Q: What does transition-state theory on rev-vdW-DF2//r²SCAN+rVV10 give for the reaction Ru(EtCp)(dmpd) → C14H19Ru* + H* (by C-H scission; Ru(EtCp)(dmpd) = (2,4-dimethylpentadienyl)(ethylcyclopentadienyl)ruthenium) at a full inhibitor layer of acetylacetone (enol) (bound by Hacac → C5H7O2* + ½ H2; 2.5 per nm²), less one molecule per cell, on clean Ru(0001) surface (10 Pa gas pressure, 1.57 nm² cell) (remark: not checked against measurements; assumes that the H is carried off; with estimated vibrations)?
A: The log10 of the net rate per site in s⁻¹, ignoring competing reactions (150 °C) is 3.3, the log10 of the net rate per site in s⁻¹, ignoring competing reactions (250 °C) is 2.5 and the log10 of the net rate per site in s⁻¹, ignoring competing reactions (350 °C) is 2.0.

Task: estimate the transition-state theory on rev-vdW-DF2//r²SCAN+rVV10 result for the reaction Hf(NEtMe)4 → C12H31HfN4* + H* (by C-H scission; Hf(NEtMe)4 = tetrakis(ethylmethylamido)hafnium) on clean Mo(110) surface (10 Pa gas pressure, 1.12 nm² cell) (remark: this method missed its lab check on sticking probabilities; crowded by its periodic images).
Answer: log10 of the net rate per site in s⁻¹, ignoring competing reactions (150 °C) 4.1, log10 of the net rate per site in s⁻¹, ignoring competing reactions (250 °C) 4.1, log10 of the net rate per site in s⁻¹, ignoring competing reactions (350 °C) 4.0 and log10 of the net rate per site in s⁻¹, ignoring competing reactions (450 °C) 4.0

Q: What does transition-state theory on r²SCAN+rVV10 give for the reaction aniline → NHPh* + H* (by N-H scission) on amorphous HfO2 with 6.7 F per nm² (1.19 nm² cell, gas at 10 Pa) (remark: this method missed its lab check on sticking probabilities; includes a rearrangement of the surface; one patch of a glass that a learned potential made; the product can fall back, so it assumes a further step that takes 1 s; the slab has a lower form; with estimated vibrations)?
A: The log10 of the net rate per site in s⁻¹, ignoring competing reactions (150 °C) is -12.7, the log10 of the net rate per site in s⁻¹, ignoring competing reactions (250 °C) is -10.5, the log10 of the net rate per site in s⁻¹, ignoring competing reactions (350 °C) is -10.6 and the log10 of the net rate per site in s⁻¹, ignoring competing reactions (450 °C) is -11.0.

Q: What does transition-state theory on rev-vdW-DF2//r²SCAN+rVV10 give for the reaction CHO2* + H* → HCOOH at a full inhibitor layer of HCOOH (bound by HCOOH + OH* → CHO2* + H2O; 4.5 per nm²) on amorphous Al2O3 with 7.2×10¹⁴ OH/cm² (in-plane cell area 1.11 nm²) (remark: r2SCAN+rVV10 missed its lab check on layers' densities and losses; one patch of a glass that a learned potential made; other bonds change too; the loss may only thin the layer; the slab has a lower form)?
A: The log10 of the net rate per site in s⁻¹, ignoring competing reactions (150 °C) is 1.9, the log10 of the net rate per site in s⁻¹, ignoring competing reactions (250 °C) is 4.2, the log10 of the net rate per site in s⁻¹, ignoring competing reactions (350 °C) is 5.7 and the log10 of the net rate per site in s⁻¹, ignoring competing reactions (450 °C) is 6.7.

Task: estimate the transition-state theory on optB88-vdW//r²SCAN+rVV10 result for the reaction HfCl4 → HfCl3* + Cl* at a full inhibitor layer of 2,2,6,6-tetramethyl-3,5-heptanedione (enol) (bound by Hthd → C11H19O2* + ½ H2; 1.3 per nm²), less one molecule per cell, on clean Cu(111) surface (10 Pa gas pressure, 1.48 nm² cell) (remark: not checked against measurements; the product can fall back, so it assumes a further step that takes 1 s; with estimated vibrations).
Answer: log10 of the net rate per site in s⁻¹, ignoring competing reactions (150 °C) -0.5, log10 of the net rate per site in s⁻¹, ignoring competing reactions (250 °C) -2.2 and log10 of the net rate per site in s⁻¹, ignoring competing reactions (350 °C) -3.7

Task: estimate the transition-state theory on HSE06-D3(BJ)//r²SCAN+rVV10 result for the reaction O-[C3H9Si]* + SiH(NMe2)3 → O-SiH(NMe2)2* + [C3H9Si]NMe2 (SiH(NMe2)3 = tris(dimethylamino)silane) at a full inhibitor layer of (dimethylamino)trimethylsilane (bound by SiMe3(NMe2) + H* → SiC3H9* + C2H7N; 2.8 per nm²) on amorphous SiO2 with 4.1×10¹⁴ OH/cm² (10 Pa gas pressure, 1.45 nm² cell) (remark: not checked against measurements; one patch of a glass that a learned potential made; the slab has a lower form; with estimated vibrations).
Answer: log10 of the net rate per site in s⁻¹, ignoring competing reactions (150 °C) -31.9, log10 of the net rate per site in s⁻¹, ignoring competing reactions (250 °C) -26.5 and log10 of the net rate per site in s⁻¹, ignoring competing reactions (350 °C) -22.8

Task: estimate the transition-state theory on optB88-vdW//r²SCAN+rVV10 result for the reaction O-[C3H9Si]* + Ru(EtCp)2 → O-Ru(EtCp)* + [C3H9Si]EtCp (Ru(EtCp)2 = bis(ethylcyclopentadienyl)ruthenium) at a full inhibitor layer of (dimethylamino)trimethylsilane (bound by SiMe3(NMe2) + H* → SiC3H9* + C2H7N; 3.4 per nm²) on amorphous InGaZnO4 with 6.9×10¹⁴ OH/cm² (10 Pa gas pressure, 1.16 nm² cell) (remark: not checked against measurements; crowded by its periodic images; from a constrained structure, not a true saddle; one patch of a glass that a learned potential made; the final products' energy is unknown; the slab has a lower form; with estimated vibrations).
Answer: log10 of the net rate per site in s⁻¹, ignoring competing reactions (150 °C) -63.8, log10 of the net rate per site in s⁻¹, ignoring competing reactions (250 °C) -51.9 and log10 of the net rate per site in s⁻¹, ignoring competing reactions (350 °C) -43.8

Task: estimate the transition-state theory on optB88-vdW//r²SCAN+rVV10 result for the reaction EtI → C2H4* + I* + H* (in which further bonds part too; EtI = iodoethane) on clean W(110) surface (10 Pa gas pressure, 1.13 nm² cell) (remark: r2SCAN+rVV10 missed its lab check on sticking probabilities; a structure isn't fully relaxed; other bonds change too).
Answer: log10 of the net rate per site in s⁻¹, ignoring competing reactions (150 °C) 4.3, log10 of the net rate per site in s⁻¹, ignoring competing reactions (250 °C) 4.3, log10 of the net rate per site in s⁻¹, ignoring competing reactions (350 °C) 4.2 and log10 of the net rate per site in s⁻¹, ignoring competing reactions (450 °C) 4.2

Q: What does transition-state theory on r²SCAN+rVV10 give for the reaction [C6H5S]* + Ru(EtCp)2 → EtCp* + [C6H5S]Ru(EtCp) (Ru(EtCp)2 = bis(ethylcyclopentadienyl)ruthenium) at a full inhibitor layer of benzenethiol (bound by PhSH → C6H5S* + ½ H2; 2.8 per nm²) on bare TiN(100) (1.78 nm² cell, gas at 10 Pa) (remark: not checked against measurements; from a constrained structure, not a true saddle; the constraint may raise the top; the products lie above the transition state; with estimated vibrations)?
A: The log10 of the net rate per site in s⁻¹, ignoring competing reactions (150 °C) is -28.5, the log10 of the net rate per site in s⁻¹, ignoring competing reactions (250 °C) is -22.4 and the log10 of the net rate per site in s⁻¹, ignoring competing reactions (350 °C) is -18.4.

Q: What does transition-state theory on rev-vdW-DF2//r²SCAN+rVV10 give for the reaction HfCl4 → HfCl3* + Cl* at a full inhibitor layer of (dimethylamino)trimethylsilane (bound by SiMe3(NMe2) + H* → SiC3H9* + C2H7N; 2.8 per nm²), less one molecule per cell, on model native oxide of Cu: Cu2O(100), bridging OH coverage 5.6 per nm² (10 Pa gas pressure, 1.43 nm² cell) (remark: not checked against measurements; from a constrained structure, not a true saddle; the product can fall back, so it assumes a further step that takes 1 s; with estimated vibrations)?
A: The log10 of the net rate per site in s⁻¹, ignoring competing reactions (150 °C) is 2.3, the log10 of the net rate per site in s⁻¹, ignoring competing reactions (250 °C) is 1.1 and the log10 of the net rate per site in s⁻¹, ignoring competing reactions (350 °C) is -1.0.

Q: What does transition-state theory on ωB97M-V//r²SCAN+rVV10 give for the reaction NH2* + butanal → N=C4H8* + H2O on a-Si3N4 with an areal density of 4.3 per nm² for NH2 and 4.3 per nm² for NH (10 Pa gas pressure, 1.16 nm² cell) (remark: r2SCAN+rVV10 missed its lab check on sticking probabilities; its edge-sharing tetrahedra may be unusually reactive; one patch of a glass that a learned potential made; the slab has a lower form; with estimated vibrations)?
A: The log10 of the net rate per site in s⁻¹, ignoring competing reactions (150 °C) is -13.5, the log10 of the net rate per site in s⁻¹, ignoring competing reactions (250 °C) is -11.2, the log10 of the net rate per site in s⁻¹, ignoring competing reactions (350 °C) is -9.7 and the log10 of the net rate per site in s⁻¹, ignoring competing reactions (450 °C) is -8.5.

Q: What does transition-state theory on ωB97M-V//r²SCAN+rVV10 give for the reaction MoF5* + H2 → MoHF4* + HF on amorphous Ta2O5 with 4.7 OH per nm², carrying the product of O-H* + MoF6 → O-MoF5* + HF (10 Pa gas pressure, 1.27 nm² cell) (remark: not checked against measurements; a lower path may exist; one patch of a glass that a learned potential made; the precursor's own reaction is doubtful; the slab has a lower form)?
A: The log10 of the net rate per site in s⁻¹, ignoring competing reactions (150 °C) is -15.2, the log10 of the net rate per site in s⁻¹, ignoring competing reactions (250 °C) is -11.9, the log10 of the net rate per site in s⁻¹, ignoring competing reactions (350 °C) is -9.7 and the log10 of the net rate per site in s⁻¹, ignoring competing reactions (450 °C) is -8.1.

Q: What does transition-state theory on r²SCAN+rVV10 give for the reaction Ru(tmm)(CO)3 → Ru(tmm)(CO)2* + CO* (Ru(tmm)(CO)3 = tricarbonyl(trimethylenemethane)ruthenium) at a full inhibitor layer of butanethiol (bound by BuSH → C4H9S* + ½ H2; 6.1 per nm²) on bare Co(0001) (1.47 nm² cell, gas at 10 Pa) (remark: not checked against measurements; from a constrained structure, not a true saddle; other bonds change too; the final products' energy is unknown; the inhibitors move aside, over an unknown barrier; the top may be a constrained point on the way into the layer; with estimated vibrations)?
A: The log10 of the net rate per site in s⁻¹, ignoring competing reactions (150 °C) is -77.3, the log10 of the net rate per site in s⁻¹, ignoring competing reactions (250 °C) is -62.8 and the log10 of the net rate per site in s⁻¹, ignoring competing reactions (350 °C) is -52.9.

Q: What does transition-state theory on optB88-vdW//r²SCAN+rVV10 give for the reaction SiMe3(NMe2) → SiMe3* + NMe2* (SiMe3(NMe2) = (dimethylamino)trimethylsilane) on OH-covered wurtzite CoO(0001) (5.7 bridging OH/nm²) as a model for the native oxide on Co (10 Pa gas pressure, 1.40 nm² cell) (remark: r2SCAN+rVV10 missed its lab check on sticking probabilities; a higher saddle may lie on the way; no saddle was found; the product can fall back, so it assumes a further step that takes 1 s; this method nearly closes the oxide's gap; with estimated vibrations)?
A: The log10 of the net rate per site in s⁻¹, ignoring competing reactions (150 °C) is -1.9, the log10 of the net rate per site in s⁻¹, ignoring competing reactions (250 °C) is -4.3, the log10 of the net rate per site in s⁻¹, ignoring competing reactions (350 °C) is -5.9 and the log10 of the net rate per site in s⁻¹, ignoring competing reactions (450 °C) is -7.0.